Calculated properties

[Ta(SO$_{3}$)(OH)$_{3}$(H$_{2}$O)] dissolved in water, distorted octahedral, singlet, ligand bound by 2 O; ligand, in any protonation state: sulfite by B3LYP-D4/C-PCM with no outer waters => shortest bond length from Ta to the ligand's O 2.052 Å, longest bond length from Ta to the ligand's O 2.105 Å, shortest bond length from Ta to hydroxide 1.896 Å, longest bond length from Ta to hydroxide 1.917 Å, bond length from Ta to water 2.296 Å